{"formula": "polar o-phase (Pca21) ZrO₂ (100) film with 3 layers of metal ions and vacuum on both sides", "case": "polar c axis, bare surfaces", "xc": "one-shot HSE06 on r2SCAN+rVV10 orbitals and geometries", "remark": "not checked against measurements; it may have no barrier to the lower form; only metastable", "surface energy γ (mean of both faces) [J m⁻²]": 1.77, "relative energy ΔE referenced to monoclinic P21/c bulk [meV per cation]": 1010.0}
{"formula": "theta-Al₂O₃ (-201) slab model (space group C2/m, 4 cation layers, no substrate)", "case": "hkl relative to a 11.8 Å × 2.9 Å × 5.6 Å cell, unpassivated", "xc": "PBEsol on r2SCAN+rVV10 geometries", "remark": "not checked against measurements", "surface energy γ (mean of both faces) [J m⁻²]": 1.33}
{"formula": "a free-standing (011) film of 8 cation layers cut from non-polar orthorhombic (Pbcn) Hf0.5Zr0.5O2", "case": "indexed on a 4.9 × 5.7 × 5.2 Å cell, Hf and Zr in alternate planes, with 3 H2O taken up on each face per 38 Å² cell", "xc": "PBEsol on r2SCAN+rVV10 geometries", "remark": "the same calculation in r2SCAN+rVV10 missed its lab check", "surface energy γ (mean of both faces, relative to the crystal and free H2O at 0 K) [J m⁻²]": -0.21, "adsorption energy per H₂O relative to the bare film (negative if favorable) [eV]": -1.425}
{"formula": "hexagonal cobalt(30-32) slab", "sg": "P6₃/mmc, hexagonal", "case": "unreconstructed stepped surface, (10-11) terraces with closely spaced top two planes, PBEsol minimum-energy edge termination with 8-fold coordinated Co as its least coordinated atom", "xc": "LDA on rescaled PBEsol geometries", "remark": "not checked against measurements", "surface energy γ [J m⁻²]": 3.13, "measured": "Co (phase not stated): mean surface energy 1.95 J/m² (at melting point)"}
{"formula": "freestanding (110)-oriented tetragonal HfO₂ (P42/nmc) thin film with a thickness of 6 cation layers", "case": "indexing cell 3.6 Å × 3.6 Å × 5.2 Å, NH₃ uptake of 1 per 26 Å² per side", "xc": "r2SCAN on r2SCAN+rVV10 geometries", "remark": "not checked against measurements; it may have no barrier to the lower form; only metastable", "surface energy γ (mean of both faces, relative to the crystal and free NH3 at 0 K) [J m⁻²]": 1.26, "E_form from bulk monoclinic P21/c and free molecular NH₃ at 0 K [meV per cation]": 489.5}